Simulation summary

TaCrIr₂ [P4/mmm, No. 123] by DFT-r2SCAN → formation enthalpy -0.5 eV atom⁻¹
SrPdSn₄ [Cmcm, No. 63] by DFT-r2SCAN → electric field gradient V_zz at Sr -1.51 ×10²¹ V/m², strontium electric field gradient (EFG) asymmetry parameter 0.42, size of the Sr NMR quadrupolar coupling C_Q 11.1 MHz, highest nuclear quadrupole resonance frequency of strontium 1.82 MHz, electric field gradient V_zz at Pd 1.42 ×10²¹ V/m², palladium electric field gradient (EFG) asymmetry parameter 0.08
Cs3KCu2P2 [Pm] by r2SCAN+rVV10 → Cu–P nearest-neighbor distance 2.22 Å, K–P nearest-neighbor distance 3.45 Å, Cs–P nearest-neighbor distance 3.52 Å, Cs–Cu nearest-neighbor distance 3.53 Å
CaHfIr₂ [P4/mmm, No. 123] by DFT-r2SCAN → real dielectric function ε_1(633 nm) -6.4, imaginary permittivity ε″ at 633 nm 13
Sr2MgAu3Ga4 [P-4m2] by DFT-r2SCAN → imaginary part of the interband dielectric function at 0.5 eV 72, imaginary part of the interband dielectric function at 0.75 eV 35, imaginary part of the interband dielectric function at 1 eV 25, imaginary part of the interband dielectric function at 1.25 eV 17, imaginary part of the interband dielectric function at 1.5 eV 13, imaginary part of the interband dielectric function at 2 eV 17
indium zinc sulfide [R3m, No. 160] by r2SCAN+rVV10 shifted to the HSE06 gap → calculated offset of the absorption onset above the band gap 0.60 eV, photon energy at which the direct absorption coefficient reaches 10 μm⁻¹ 2.51 eV, direct-transition absorption coefficient α(589 nm) 3.6 per μm, limiting efficiency of a 0.5-micrometre-thick solar cell based on the direct absorption spectrum 24.5 %
LiTl2AgTe2 [Ibam] by r2SCAN+rVV10 → electric field gradient V_zz at Li -0.014 ×10²¹ V/m², lithium electric field gradient (EFG) asymmetry parameter 0.22, size of the Li NMR quadrupolar coupling C_Q 0.013 MHz, highest nuclear quadrupole resonance frequency of lithium 0.007 MHz, electric field gradient V_zz at Tl 3.37 ×10²¹ V/m², thallium electric field gradient (EFG) asymmetry parameter 0.08
La8PtP3Te4 [R-3m] by r2SCAN+rVV10 → La 5d contribution to N(E_F) in states per eV per La atom 0.66, La 4f contribution to N(E_F) in states per eV per La atom 0.066, Pt 5d contribution to N(E_F) in states per eV per Pt atom 0.087, P 3p contribution to N(E_F) in states per eV per P atom 0.058, Te 5s contribution to N(E_F) in states per eV per Te atom 0.004, Te 5p contribution to N(E_F) in states per eV per Te atom 0.056
CaMgCuAl [C2/m] by DFT-r2SCAN → electric field gradient V_zz at Ca 0.79 ×10²¹ V/m², calcium electric field gradient (EFG) asymmetry parameter 0.92, size of the Ca NMR quadrupolar coupling C_Q 0.775 MHz, highest nuclear quadrupole resonance frequency of calcium 0.151 MHz, electric field gradient V_zz at Mg -1.03 ×10²¹ V/m², magnesium electric field gradient (EFG) asymmetry parameter 0.15
Tb₃CuGeSe₇ [P6₃, No. 173] by r2SCAN shifted to the HSE06 gap (remark: 4f levels left out) → calculated offset of the absorption onset above the band gap 0.31 eV, photon energy at which the direct absorption coefficient reaches 10 μm⁻¹ 2.99 eV, direct-transition absorption coefficient α(589 nm) 0.0067 per μm, limiting efficiency of a 0.5-micrometre-thick solar cell based on the direct absorption spectrum 12.9 %
Li₂PaO₃ [Cmmm, No. 65] by r2SCAN shifted to the HSE06 gap → calculated offset of the absorption onset above the band gap 0.33 eV, photon energy at which the direct absorption coefficient reaches 10 μm⁻¹ 2.66 eV, direct-transition absorption coefficient α(589 nm) 1.6 per μm, limiting efficiency of a 0.5-micrometre-thick solar cell based on the direct absorption spectrum 23.2 %
YCu₃Pd₄O₁₂ [Im-3, No. 204] by DFT-HSE06 → calculated band gap 0.0 eV
copper(II) metasilicate [Pmma, No. 51] by r2SCAN+rVV10 → electron effective mass along the a axis 5.2 m_0, electron effective mass along [010] 15 m_0
Tl₂PaI₄Br₂ [C2/m, No. 12] by r2SCAN+rVV10 → average electron effective mass 5.60 m_0
ZnMn₂F₆ [P4₂/mnm, No. 136] by r2SCAN+U → K_0 102 GPa
C₁₀H₉BrO₅ [P-1, No. 2] by r2SCAN+rVV10 shifted to the HSE06 gap → n(589 nm) at 25° from the a axis 1.56, index of refraction at 589 nm along a principal axis tilted 11° from b 1.91, refractive index at 589 nm at 16° to the c axis 2.02
PbHfF₆ [Cmme, No. 67] by DFT-r2SCAN → Hf–F nearest-neighbor distance 2.03 Å, Pb–F nearest-neighbor distance 2.45 Å
Ca₁₂MgAg₅ [Immm, No. 71] by DFT-r2SCAN → elastic shear modulus 12.1 GPa, Young's modulus 31.6 GPa, Poisson's coefficient ν 0.30, ρ_calc 3.00 g/cm³, bulk modulus 26.9 GPa, universal elastic anisotropy index 0.13
Cs₃HIF [P2₁/m, No. 11] by r2SCAN+rVV10 shifted to the HSE06 gap → zero-frequency electronic refractive index 1.68, electronic contribution to the dielectric constant 2.82, index of refraction n for 589 nm light 1.72, optical anisotropy Δn in the long-wavelength limit 0.005, optical anisotropy Δn (589 nm) 0.009, Abbe number 25
FeSb₂F₈ [P-1, No. 2] by r2SCAN+U+rVV10 → F 2p orbital occupancy per atom 5.6, band center ε_2p − E_VBM of occupied F states -5.31 eV
La₂Ir₃PdSn₄ [P-4m2, No. 115] by DFT-r2SCAN → La 5d contribution to N(E_F) in states per eV per La atom 0.77, La 4f contribution to N(E_F) in states per eV per La atom 0.086, Ir 5d contribution to N(E_F) in states per eV per Ir atom 0.64, Pd 4d contribution to N(E_F) in states per eV per Pd atom 0.38, Sn 5s contribution to N(E_F) in states per eV per Sn atom 0.049, Sn 5p contribution to N(E_F) in states per eV per Sn atom 0.41
Zr2Ti5Ni2Zn [P4/mbm] by DFT-r2SCAN → formation enthalpy -0.2 eV atom⁻¹
Nd₃Rh₄Sn₁₃ [Pm-3n, No. 223] by DFT-r2SCAN → DOS at the Fermi level 0.31 per eV per atom
TiRuPtZn [F-43m] by DFT-r2SCAN → imaginary part of the interband dielectric function at 0.5 eV 43, imaginary part of the interband dielectric function at 0.75 eV 40, imaginary part of the interband dielectric function at 1 eV 38, imaginary part of the interband dielectric function at 1.25 eV 36, imaginary part of the interband dielectric function at 1.5 eV 34, imaginary part of the interband dielectric function at 2 eV 22